Mg2InSbTe2 [P6_3mc] was studied in HSE06 hybrid DFT, where its calculated min. direct gap equals 1.42 eV.
Within r2SCAN+U, Cs4Li3Fe2Cr3O16 [P3] is found to have a net magnetization of 0.0 μB/atom.
the Ag2MgGeTe4 (101) surface [Pc] was studied in r2SCAN+rVV10, where its surface energy γ equals 0.4 J/m^2.
Within r2SCAN+rVV10, InTaF6 [R-3] is found to have a net magnetization of 0.0 μB/atom.
CsCdSbTe3 [Cmcm] was studied in r2SCAN meta-GGA, where its density equals 5.44 g/cm^3, its decomposition energy (negative if stable) equals 8 meV per atom and its crystal binding energy relative to isolated atoms equals 2.47 eV/atom.
Ge3Se2S [C2/m] was studied in r2SCAN with spin-orbit coupling, where its E_inv (r2SCAN, negative for inverted bands) equals 0.10 eV.
Within DFT (PBEsol), the MgHfGa2 (211) surface [P4/mmm] is found to have a surface energy γ of 1.4 J/m^2.
Within r2SCAN meta-GGA, Be2SiO4 [I-4] (temperature: 300) is found to have a c-axis lattice thermal conductivity at 300 K from the Boltzmann transport equation with r2SCAN of 78.05 W/(m K).
the InGeP (101) surface [Pmn2_1] was studied in r2SCAN+rVV10, where its surface energy γ equals 1.1 J/m^2.
Within DFT (PBEsol), the LiSc2Zn4Al (001) surface [P4/mmm] is found to have a surface energy γ of 1.5 J/m^2.
Na4CaC3N6 [Im-3m] (temperature: 300) was studied in Boltzmann equation in PET-MAD, on a structure that the potential relaxed and DFT didn't, where its average phonon linewidth-to-frequency ratio at 300 K from the Boltzmann transport equation with a machine-learned interatomic potential equals 11.74 %.
Within r2SCAN meta-GGA, the PtVB5P6O26 (171) surface [P2] (remark: may be polar) is found to have a surface energy γ of 1.0 J/m^2.
TaCoGe [F-43m] (temperature: 300, bands: hse06, carriers: holes, doping: 19) was studied in strained cells' levels (r2SCAN, without spin-orbit coupling), where its DP constant for holes equals 1.4 eV.
Na3Se4 [C2] was studied in r2SCAN+rVV10, where its average volume per atom equals 24 Å^3/atom.
Within r2SCAN meta-GGA, Ta2ReB2 [P4/mbm] is found to have an average volume per atom of 12 Å^3/atom.
Within r2SCAN meta-GGA, the Ag2RhIrS4 (10-10) surface [P-3m1] is found to have a surface energy γ of 0.7 J/m^2.